1. AlEt3 adsorbed on bare RuAl(110), molecular adsorption, coverage 1.00 nm⁻²: r²SCAN+rVV10 largest C-C bond length change upon adsorption -0.011 Å
2. amorphous In-Ga-O with In:Ga = 1:1, O atom (bonded to 2 In and 1 Ga; 2.35 Å from the defect) at an O vacancy (charge 0; the missing O was bonded to 1 In and 3 Ga; nearest metals In at 1.5 Å, Ga at 1.6 Å, Ga at 2.7 Å, Ga at 2.7 Å and Ga at 3.1 Å): LAK on r²SCAN geometries (remark: such values missed their lab check; a learned potential made the glass; includes a lasting rearrangement of the glass) nuclear quadrupole coupling constant C_Q of ¹⁷O 5.74 MHz
3. gas-phase dissociation GeMeCl2 → GeCl2 + CH3: r²SCAN-D4//ωB97X-D3(BJ) (remark: not checked against measurements) bond strength (BDE, 0 K) 1.24 eV
4. gas-phase reaction CrO2F2 → CrO2F + F: PBE0-D3(BJ) reaction enthalpy for bond cleavage at 298 K 402.8 kJ/mol, ΔS_rxn at 298 K and 1 bar 160 J/(mol K)
5. uncovered (111) face of rhodium, C atom (in C2H6NSi; bonded to 3 H and N; one of 2 alike) of reacted SiH3(NMe2) (split into C2H6NSi (on Rh) and 3 × H (on Rh)), θ = 1.01 nm⁻²: r²SCAN ΔSCF on r²SCAN+rVV10 geometries (remark: its lab check passed, but had no case like this; other products may be lower; the hole is probably overscreened in this small cell; a charge-transfer final state, so the main line may lie higher) C 1s core-level binding energy (CLBE, Fermi-level reference, aligned to one measured peak) 285.81 eV
6. vitreous Zr2Al2O7, reaction Zr-O + HF → Zr-F + H-O of one molecule with one Zr-O bond, minimum from a search over such bonds: PBE0-D3(BJ) on r²SCAN+rVV10 geometries (remark: the same calculation in r2SCAN+rVV10 missed its lab check on reaction energies; a learned potential made the glass; the search is unsure in glasses with a metal) net reaction energy E_rxn (reference: molecule in vacuum and empty glass matrix, negative values favorable) -1.31 eV
7. the aqueous cleavage of the Si-O bond of Si(OH)2-O in the ring Si(OH)2O(SiH2O)4 (a cluster model of SiO2) by OH⁻, 3 further explicit waters, etchant at 1 mol/L, associative path: ωB97M-V/C-PCM//B3LYP-D4 (remark: this method missed its lab check) G(reactant complex) − G(separated reactants) at 25 °C -27.3 kJ/mol, Gibbs free energy difference ΔG at 25 °C of transition state 1 (Si-O formation accompanied by H transfer) with respect to the sum of the isolated reactants 29.6 kJ/mol, ΔG(INT) vs. separated reactants (adduct, 25 °C) -11.9 kJ/mol, ΔG‡(TS2) with respect to the separated reactants for Si–O bond scission at 25 °C 17.2 kJ/mol, G_rel of the product complex (25 °C, reference: infinitely separated reactants) -33.3 kJ/mol
8. amorphous SiO2 on β-Ga2O3(010), Ga atom (bonded to 5 O at 1.89 to 2.04 Å; 2.2 Å into the β-Ga2O3 from the interface) in a stack: r²SCAN ΔSCF on HSE06 geometries (remark: atoms' shifts narrowly missed their lab check; one small model of the interface) Ga 2p XPS chemical shift from the mean line in the interior of the β-Ga2O3 layer 0.46 eV
9. GaN, As_N-V_Ga pair, charge -2, spin 1/2, about Cs symmetry, nucleus: Ga with 4 N at 1.87 to 1.98 Å, 3.09 Å from the atom with the most spin, mean of 3 alike: DD-PBE0 on HSE06 geometries (remark: the isotropic part lacks core polarization) ⁶⁹Ga isotropic hyperfine coupling -17.9 MHz, ⁶⁹Ga anisotropic hyperfine parameter b (A∥ = a + 2b) 0.44 MHz
10. the gas-phase dissociative electron attachment e⁻ + BF3(PMe3) → BF3⁻ + PMe3: ωB97M-V//ωB97X-D3(BJ) (remark: not checked against measurements) 0 K thermochemical threshold energy 1.23 eV
11. gas-phase DEA pathway of Sc(SiH3)Cl2 with ScCl2⁻ as the ionic fragment and SiH3 as the neutral fragment: CCSD(T)//ωB97X-D3(BJ) (remark: not checked against measurements; spin-contaminated) 0 K thermochemical threshold energy 0.92 eV
12. gas-phase reaction Al(N(CH3)2)2(hfac) → AlH(N(CH3)2)(hfac) + CH3NCH2, hfac: hexafluoroacetylacetonate: ωB97M-V//PBE0-D3(BJ) (remark: this method missed its lab check on main-group barriers) activation enthalpy at 298 K (one step) 218.6 kJ/mol
13. the reaction (Cp)* → cyclo[CCHCHCHCH]* + H* on Al/Ni-terminated NiAl(110): harmonic transition-state theory on rev-vdW-DF2 (remark: this method missed its lab check on barriers; the barrier may be too low, as DFT didn't follow the whole path) log10(k_f/s⁻¹) at 200 °C 4.3, log10(k_f/s⁻¹) at 300 °C 6.1, log10(k_f/s⁻¹) at 400 °C 7.4, log10(k_rev/s⁻¹) at 300 °C, per site at unit coverages 7.6
14. β-phase Si3N4(0001) with mixed surface termination, 6.0 NH2 plus 6.0 NH per nm², etch step (*N)2SiF2 + H2O(g) → (*N)SiF2(OH) + *NH (H2O breaking the Si-N back bond; once the site has reacted with 1 HF; the site also has a dative bond to *NH2), periodic surface cell, 1.50 nm² in area: ωB97M-V//r²SCAN+rVV10 (remark: not checked against measurements) adsorption energy of the reactant in the initial state, negative when bound -0.56 eV, energy of the product relative to the separated reactants -0.61 eV
15. the aqueous cleavage of the Si-Si bond of SiH(OH)-SiH2 in the ring SiH(OH)(SiH2)4 (a cluster model of amorphous silicon) by HF2⁻, 3 further explicit waters, etchant at 1 mol/L, associative path: ωB97M-V/C-PCM//B3LYP-D4 (remark: this method missed its lab check) G_rel of the product complex (25 °C, reference: infinitely separated reactants) -110.1 kJ/mol
16. hexagonal NbN (space group P-6m2, No. 187), Al_Nb defect: PBEsol on r²SCAN geometries (remark: not checked against measurements) E_sol(Al), μ_Al = E_bulk(Al), μ_Nb = E_bulk(Nb) 2.47 eV
17. uncovered (0001) face of ruthenium, surface Ru atom (bonded to 9 Ru, and to N of the adsorbate; 0.1 Å above the adsorbate-free surface's top heavy atom) beside intact adsorbed SiMe3(NMe2), θ = 0.99 nm⁻²: RPBE ΔSCF on r²SCAN+rVV10 geometries (remark: its lab check passed, but had no case like this) Ru 3d5/2 core-level binding energy (CLBE, Fermi-level reference, aligned to one measured peak) 279.75 eV, XPS chemical shift of Ru 3d5/2 from the substrate component -0.24 eV
18. freestanding (110)-oriented nonpolar Pbcn ZrO2 thin film with a thickness of 4 cation layers, indexing cell 5.0 Å × 5.6 Å × 5.2 Å, H2O uptake of 3 per 39 Å² per side: r²SCAN on r²SCAN+rVV10 geometries (remark: not checked against measurements) energy of the uncleaved crystal above the bulk monoclinic phase (space group P21/c) 125.9 meV per cation
19. an antiparallel bilayer of PtSe2 in AbC AcB stacking, sites lettered from the bottom, anions in capitals: LDA (remark: not checked against measurements) vdW gap d_vdW (atomic plane to atomic plane) 2.650 Å, ΔV (top vacuum − bottom vacuum) 109.7 mV, interlayer shear mode frequency in the rigid-layer approximation 20.4 1/cm, rigid-layer breathing mode frequency 31.7 1/cm, mean on-site electrostatic potential of the top layer with respect to that of the bottom layer 95.1 mV
20. the reaction cyclo[CH(SiI)CHCHCHCH]* → (Cp)* + SiI* on Si-terminated MnP-type RhSi(011) (axes b < a < c): RPBE//rev-vdW-DF2 (remark: not checked against measurements) energy of reaction with all species adsorbed separately 0.02 eV
21. amorphous InGaZnO4 generated with a cooling rate of 270 K/ps, Zn atom (bonded to 4 O at 1.90 to 2.04 Å), melt-quench model no. 6, without defects: LAK on r²SCAN geometries (remark: such values missed their lab check; a learned potential made the glass) ⁶⁷Zn quadrupole coupling constant (C_Q) 18.8 MHz
22. SiON wet-etch step in which HF2⁻ cleaves the Si-O bond of the model cluster SiF3-OSi(NH2)3 in water, with 3 extra explicit water molecules and 1 M etchant, via an associative route: LC-ωPBE-D3(BJ)/SMD//B3LYP-D4 (remark: this method missed its lab check) ΔG‡ of TS4 (Si–O bond scission) measured from the separated reactants at 25 °C -16.7 kJ/mol, Gibbs free energy of the fourth intermediate (adduct) relative to the separated reactants at 25 °C -37.9 kJ/mol, Gibbs energy of the fifth transition state relative to the separated reactants (Si-F forms, 25 °C) -21.5 kJ/mol, Gibbs free energy of the fifth intermediate (adduct) relative to the separated reactants at 25 °C -67.1 kJ/mol, Gibbs energy of the sixth transition state relative to the separated reactants (4 H transfers, 25 °C) -17.6 kJ/mol, free energy of the sixth intermediate, an adduct, with respect to the isolated reactants at 25 °C -34.6 kJ/mol
23. PF3⁺ + RhCl + 2e⁻ fragmentation channel of gas-phase RhCl(PF3) under electron impact: CCSD(T)//ωB97X-D3(BJ) (remark: not checked against measurements; a ground state's spin is unsure) 0 K thermochemical threshold energy 13.24 eV
24. Sr-doped polar orthorhombic ZrO2 (Pca2₁) with Sr on 3.12% of cation sites and charge-compensating vacancies on 1.56% of O sites, lattice-matched to the polar phase's (001) plane under 0% biaxial strain, own minimum-energy orientation, cation disorder from a single Zr31SrO63 SQS: r²SCAN+rVV10 (remark: not checked against measurements) shortest cell edge in the pseudocubic setting 5.066 Å, length of the middle pseudocubic axis 5.106 Å, max(a_pc, b_pc, c_pc) 5.281 Å
25. tetragonal HfSiO4 (space group I4_1/amd, No. 141), H_i defect, most favourable atomic arrangement for each defect charge: DD-r²SCAN (remark: not checked against measurements) lowest eigenvalue of the elastic dipole tensor in charge state +1, with the Fermi level at the VBM (positive for lattice expansion) -0.4 eV, elastic dipole tensor, middle principal component, q = +1, E_F at VBM, positive if the defect expands the lattice 2.5 eV, largest elastic dipole eigenvalue at charge +1, Fermi energy at the valence-band maximum (positive if the lattice expands) 6.1 eV
26. gas-phase dissociative ionization e⁻ + TiCl(OMe) → TiCl⁺ + OCH3 + 2 e⁻: CCSD(T)//ωB97X-D3(BJ) (remark: not checked against measurements) 0 K thermochemical threshold energy 12.11 eV
27. interstitial O in amorphous In-Zn oxide (In:Zn = 5:1), at a site where it rests at charge 0 as a peroxide ion, with O bonded to Zn at 1.98 Å, Zn at 2.05 Å, In at 2.22 Å, and O bonded to Zn at 2.01 Å, In at 2.42 Å, In at 2.44 Å, Fermi level at the conduction band minimum, against ½O2: HSE06 (relaxed in HSE06) (remark: a learned potential made the glass; not checked against measurements, and a related check on crystals missed; one site in one model) energy required to form the defect in charge state 0 0.61 eV, energy required to form the defect in charge state -1 0.70 eV
28. tetragonal P42/nmc Hf0.5Zr0.5O2 with Pb substituting 3.12% of the cation sites and charge-compensating vacancies on 1.56% of the O sites, 0 GPa, Zr16Hf15PbO63 quasirandom supercell, single configuration: PBEsol (remark: the same calculation in r2SCAN+rVV10 missed its lab check; the tetragonal cell has distorted in this method) total energy relative to the ferroelectric orthorhombic phase (Pca21) 42.5 meV per formula unit
29. electron-impact ion-pair formation from gas-phase SbF2Br giving SbF2⁺ and Br⁻: CCSD(T)//ωB97X-D3(BJ) (remark: not checked against measurements) 0 K thermochemical threshold energy 8.34 eV
30. OH/H-terminated Si(100)-(2×1) (one of each per dimer, all OH on the same side of the dimer row), band of the rock of CH3 bonded to N (mixed with the rock of CH3 bonded to C; the lower in wavenumber of 2 such; 4 modes per cell) at the reacting site after the step O-H* + Hf(NEtMe)4 → O-Hf(NEtMe)3* + HNEtMe, computational cell 1.2 nm² in area: r²SCAN+rVV10 (remark: the product may have lower forms) harmonic vibrational frequency of the band's lowest mode 1097 1/cm, harmonic frequency ω of the band's highest-frequency mode 1135 1/cm
31. monoclinic WO3 (space group P2_1/c, No. 14), Al_W defect: DD-RSH-CAM (remark: this charge state isn't settled) minimum Al–O interatomic distance in charge state +3 1.72 Å, Δr(Al) from the lattice site, q = +3 0.81 Å, minimum Al–O interatomic distance in charge state +2 1.71 Å, Δr(Al) from the lattice site, q = +2 0.80 Å, minimum Al–O interatomic distance in charge state +1 1.74 Å, Δr(Al) from the lattice site, q = +1 0.67 Å
32. AlN, layered hexagonal, buckling suppressed by constraint, Ge dopant on 12.5% and compensating V_cation on 4.17% of cation sites, 0 GPa, Al40Ge6N48 quasirandom supercell, single configuration: r²SCAN+rVV10 (remark: not checked against measurements) E − E_wz 226.4 meV per formula unit